hybrid DFT (HSE06) gives Zr on Sm's site in BaSm2PtO5 (space group P4/mbm) (remark: further charges may be stable; 4f levels left out) a (+/0) level relative to the valence band maximum of 3.11 eV, a (+/0) level's depth below the conduction band minimum of 0.79 eV, a (0/-) level relative to the valence band maximum of 3.11 eV, a (0/-) level's depth below the conduction band minimum of 0.78 eV, a (-/3-) level relative to the valence band maximum of 3.27 eV and a (-/3-) level's depth below the conduction band minimum of 0.63 eV.
r2SCAN+rVV10 gives TiSiTe (space group P4/nmm) a layer strain upon isolation from the bulk of -0.3 %, a basal spacing of the crystal of 9.63 Å and a shortest distance between atoms in adjacent layers of 3.96 Å.
DFT (r2SCAN) gives the (211) surface of YCu7O12 (space group Im-3) (ending in O over 2 Cu (out of YCu3) and O, from the bulk band edges) an ionization potential of 6.59 eV.
hybrid DFT (HSE06) gives the (100) surface of Bi3AsSe3 (space group P21/m) (ending in Se over Bi, from the bulk band edges) an ionization potential of 5.23 eV.
DFT (r2SCAN) gives the (210) surface of cubic BaSnO3 (space group Pm-3m) (ending in half a plane of BaO over SnO2) an energy of occupied surface states above the valence band maximum of 0.14 eV and an azimuthally averaged tensile surface stress of 0.3 N/m.
DFT (r2SCAN) gives the (001) surface of CaIrGe3 (space group I4mm) (ending in Ca over Ge and, on the other side, ending in Ir over 2 Ge) a mean surface energy γ of 1.38 J/m² and an average tensile surface stress (τ_11 + τ_22)/2 of 0.9 N/m.
r2SCAN with HSE06 band edges predicts that a Ca-site vacancy in Sr3CaHf4O12 (space group Pm) (at the allowed chemical potentials that minimize its formation energy) has an energy of defect formation with the Fermi level at the gap centre of 0.08 eV.
DFT (r2SCAN) gives a dilute Ag solute in HfGe2 (space group Cmcm) (remark: it replaces Ge; with a chemical potential of -0.06 eV for the replaced atom) a solution energy relative to the elemental solute of 0.24 eV.
hybrid DFT (HSE06) predicts that Hf on Sc's site in ScI3 (space group R-3) (remark: further charges may be stable) has a (+/0) level relative to the valence band maximum of 2.25 eV and a (+/0) level's depth below the conduction band minimum of 0.79 eV.
r2SCAN with HSE06 band edges gives a S-site vacancy in 4H-zinc monosulfide (space group P6_3mc) (2b site at fractional coordinates 1/3, 2/3, 0.44, optimal growth conditions for forming this defect) an E_form at the VBM (q = +2) of -1.13 eV, an E_form at the VBM (q = +1) of 0.86 eV, an E_form at the VBM (q = 0) of 2.07 eV, an E_form at the VBM (q = -1) of 5.07 eV and an E_form at the VBM (q = -2) of 8.12 eV.
r2SCAN with HSE06 band edges predicts that Li on Zn's site in Zn4SeS3 (space group P-43m) (remark: further charges may be stable) has a (0/-) level relative to the valence band maximum of 0.36 eV and a (0/-) level's depth below the conduction band minimum of 2.67 eV.
DFT (r2SCAN) predicts that the (103) surface of LuFe2Si2 (space group I4/mmm) (ending in Fe over Si) has a work function of 4.07 eV.
DFT (r2SCAN) gives the (103) facet of BaFeNiAs2 (space group I-4m2) (outermost layer Fe, subsurface As) a work function of 3.59 eV.
r2SCAN with HSE06 band edges gives antisite Ti on the Cu sublattice in Rb2Cu2TiS4 (space group P4_2/mcm) (at the allowed chemical potentials that minimize its formation energy) an energy of defect formation with the Fermi level at the gap centre of 1.19 eV.
hybrid DFT (HSE06) gives substitutional F on the O site in MgNb2O6 (magnesium metaniobate) (space group Pbcn) (8d: 0.08, 0.12, 0.59) an E_ZPL (hole capture, initial charge 0) of 3.86 eV, a reorganisation energy λ for hole capture by a centre of charge 0 of 1.06 eV, a ⟨ħω⟩ (h⁺ capture, initial q = 0) of 82 meV, a lower bound on the Huang–Rhys factor S for hole capture in charge state 0 of 12.8, a classical activation energy for non-radiative capture of a hole by the defect with charge 0 of 1.86 eV and an E_em (radiative h⁺ capture, initial charge 0) of 2.80 eV.
DFT (r2SCAN) gives the (111) facet of CaF2 (calcium difluoride) (space group Fm-3m) (outermost layer F, subsurface Ca) a surface energy per unit area of 0.49 J/m². Measurements on it find a surface energy of 0.45 J/m² (single crystal, (111) face, low temperature, cleavage).